DFT results

Formula, Case, Functional, Remark, "ICOHP(Cl-Si), mean for added Cl bonded to 1 Si [eV]", Mean Cl-Si bond order (ICOBI) for added Cl bonded to 1 Si
"bare buckled-dimer Si(100), p(2×2) cell, following HCl adsorption to 6.8 × 10¹⁴ molecules cm⁻²", 1.18 nm² cell, r2SCAN+rVV10, "a rebuilt layer, which a real surface needn't reach; from a provisional projection", -7.27, 0.90
"a rearranged form of amorphous Si3N4 with NH2 and NH, after replacing 2.6 NH2 per nm² by Cl", 1.16 nm² cell, r2SCAN+rVV10, from a provisional projection; one patch of a glass that a learned potential made, -7.26, 0.82